Gd<sub>5</sub>Y<sub>3</sub>O<sub>12</sub> in I2<sub>1</sub>2<sub>1</sub>2<sub>1</sub> by r2SCAN+rVV10 => density ρ 6.75 g/cc, decomposition energy (negative if stable) 0 meV atom⁻¹, atomisation energy per atom 7.26 eV atom⁻¹
Na<sub>2</sub>Au<sub>3</sub>Ga<sub>5</sub> in Cmc2<sub>1</sub> by DFT (r2SCAN) => density ρ 8.66 g/cc, decomposition energy (negative if stable) 15 meV atom⁻¹, atomisation energy per atom 2.96 eV atom⁻¹, electronic density of states at the Fermi level N(E<sub>F</sub>) 0.33 per eV per atom
CaFeSi in P4/nmm by DFT (r2SCAN) => density ρ 3.57 g/cc, decomposition energy (negative if stable) 50 meV atom⁻¹, atomisation energy per atom 4.17 eV atom⁻¹, electronic density of states at the Fermi level N(E<sub>F</sub>) 0.09 per eV per atom
ScB<sub>3</sub>O<sub>6</sub> in C2 by DFT (r2SCAN) => density ρ 2.51 g/cc, decomposition energy (negative if stable) 42 meV atom⁻¹, atomisation energy per atom 6.84 eV atom⁻¹
K2AgF4 in P21/c by DFT (r2SCAN) => density ρ 3.50 g/cc, decomposition energy (negative if stable) 11 meV atom⁻¹, atomisation energy per atom 3.45 eV atom⁻¹
gallium vanadate in I-4 by DFT (r2SCAN) => density ρ 2.64 g/cc, decomposition energy (negative if stable) 40 meV atom⁻¹, atomisation energy per atom 5.41 eV atom⁻¹
Mo<sub>7</sub>Cr in R-3m by DFT (r2SCAN) => density ρ 9.82 g/cc, decomposition energy (negative if stable) 59 meV atom⁻¹, atomisation energy per atom 5.29 eV atom⁻¹, electronic density of states at the Fermi level N(E<sub>F</sub>) 0.41 per eV per atom
ReAlGe in I4mm by DFT (r2SCAN) => density ρ 11.12 g/cc, decomposition energy (negative if stable) -23 meV atom⁻¹, atomisation energy per atom 5.27 eV atom⁻¹
ordered LaIn<sub>0.125</sub>Al<sub>0.875</sub>O<sub>3</sub> in Pm-3m by r2SCANh => density ρ 6.68 g/cc, decomposition energy (negative if stable) 47 meV atom⁻¹
Nb36B23S in Pmm2, no spin by DFT (r2SCAN) => density ρ 7.84 g/cc, atomisation energy per atom 6.99 eV atom⁻¹, electronic density of states at the Fermi level N(E<sub>F</sub>) 0.27 per eV per atom
Sb<sub>2</sub>TeSe<sub>2</sub> in R-3m by r2SCAN+rVV10 => density ρ 6.07 g/cc, decomposition energy (negative if stable) 47 meV atom⁻¹, atomisation energy per atom 2.89 eV atom⁻¹
orthorhombic BaInF5 in No. 19 by DFT (r2SCAN) => density ρ 5.78 g/cc, decomposition energy (negative if stable) 36 meV atom⁻¹, atomisation energy per atom 4.68 eV atom⁻¹
BaPtGe<sub>2</sub> in Cmcm by DFT (r2SCAN) => density ρ 8.48 g/cc, decomposition energy (negative if stable) 39 meV atom⁻¹, atomisation energy per atom 4.64 eV atom⁻¹, electronic density of states at the Fermi level N(E<sub>F</sub>) 0.52 per eV per atom
W<sub>3</sub>B<sub>2</sub> in P4/mbm by DFT (r2SCAN) => density ρ 16.60 g/cc, decomposition energy (negative if stable) 33 meV atom⁻¹, atomisation energy per atom 7.53 eV atom⁻¹, electronic density of states at the Fermi level N(E<sub>F</sub>) 0.40 per eV per atom
Ca<sub>2</sub>Pd<sub>6</sub>Sb in R-3m, spin polarisation off by DFT (r2SCAN) => density ρ 8.11 g/cc, atomisation energy per atom 4.15 eV atom⁻¹, electronic density of states at the Fermi level N(E<sub>F</sub>) 0.311 per eV per atom
Pd<sub>8</sub>Pt<sub>7</sub>TiF<sub>48</sub> in R-3 by r2SCAN0 => density ρ 6.27 g/cc, decomposition energy (negative if stable) 0 meV atom⁻¹